First-principles data

amorphous InGaZnO4 quenched at 270 K/ps, O atom (bonded to 2 In and 2 Zn; 2.67 Å from the defect) at an O vacancy holding one H (charge +1; as H on metal; the missing O was bonded to 2 In and 1 Zn; nearest metals Zn at 1.9 Å, In at 2.1 Å, In at 2.3 Å, Ga at 3.2 Å and Ga at 3.3 Å); LAK on r²SCAN geometries (remark: such values missed their lab check; a learned potential made the glass); ¹⁷O quadrupole coupling constant (C_Q): 2.93 MHz